Computed values

| compound | space group | method | remark | result |
|---|---|---|---|---|
| ZnNdB5O10 | No. 14 | r²SCAN | 4f levels left out | energy above the ground-state hull 0.0 meV per atom; density ρ 4.51 g/cm^3 |
| C12H16N2OS | No. 2 | r2SCAN+rVV10 | - | electron occupation of the 2p subshell per nitrogen atom 3.6; centroid of the occupied N 2p PDOS (E_VBM = 0) -6.03 eV; electron occupation of the 3p subshell per sulfur atom 4.4; centroid of the occupied S 3p PDOS (E_VBM = 0) -1.14 eV |
| GaRu6Mn5 | No. 65 | r²SCAN | - | resistivity × MFP, worst axis 14.1 ×10⁻¹⁶ Ω m²; transport spin polarization 34 % |
| Sn(SO4)2 | C2/m | r2SCAN+rVV10 | - | theoretical E_gap 3.8 eV |
| FeAsSe | Pmn21 | r²SCAN | - | heat of formation -0.2 eV/atom |
| Np2AsN2 | No. 164 | r²SCAN | - | electron occupation of the 6d subshell per neptunium atom 1.9; band center ε_6d − EF of occupied Np states -3.52 eV; electron occupation of the 5f subshell per neptunium atom 3.8; band center ε_5f − EF of occupied Np states -1.25 eV; electron occupation of the 4s subshell per arsenic atom 1.5; band center ε_4s − EF of occupied As states -10.12 eV |
| MnO5S | No. 2 | r2SCAN+U | - | average atomic basin volume of manganese from Bader analysis 7.1 Å^3; average atomic basin volume of sulfur from Bader analysis 3.4 Å^3; average atomic basin volume of oxygen from Bader analysis 14.1 Å^3 |
| SnIn3Sc4 | No. 25 | r²SCAN | - | L* value 73; colour parameter a* -1; color parameter b* 8; C* 8 |